Computed values

Within r²SCAN, the (100) surface of Fe2Ni3 in C2/m (3.5 Å film) (remark: doubtful: it includes the strain energy of another functional's geometry) is found to have a surface energy σ of 2.36 J/m². tetragonal perovskite strontium hafnate(100) (film 8.6 angstroms in thickness) was studied in GGA-PBE (remark: doubtful: it includes the strain energy of another functional's geometry), where its surface energy σ equals 1.25 J/m². monoclinic FeTi2S4(001) in No. 12 (film 15.0 angstroms in thickness) was studied in r2SCAN+rVV10 (remark: doubtful: it includes the strain energy of another functional's geometry), where its surface energy σ equals 2.02 J/m². trigonal Ga5AlN6(10-10) in No. 157 (film 14.4 angstroms in thickness) was studied in GGA-PBE, where its surface energy σ equals 1.65 J/m². The (110) surface of CsTlClI in P4mm (3.4 Å film) was studied in PET-OMat-S+D3(BJ) (machine-learned potential), where its surface energy σ equals 0.16 J/m². Within GGA-PBE, α-tellurium dioxide(001) in No. 92 (film 9.3 angstroms in thickness) (remark: doubtful: it includes the strain energy of another functional's geometry) is found to have a surface energy σ of 0.82 J/m². orthorhombic FeNiB2(010) in No. 38 (film 7.1 angstroms in thickness) was studied in GGA-PBEsol, where its surface energy σ equals 3.32 J/m². Within PET-OMat-S (machine-learned potential), rhombohedral B2NP(11-20) in No. 160 (film 10.1 angstroms in thickness) is found to have a surface energy σ of 0.35 J/m².